DFT results

Task: estimate the DFT (PBE) result for MgZnGe2O6 in C2/c (remark: doubtful).
Answer: hole mass (harmonic mean over directions) 2.358 m_e

Task: estimate the DFT (PBEsol) result for trigonal Lu2YSc3O9 in P3m1 (-1.5% biaxial strain parallel to (0001)).
Answer: hole mass (harmonic mean over directions) 0.920 m_e, energy relative to the unstrained cell 5.396 meV/atom and mean in-plane stress, positive in tension -4.710 GPa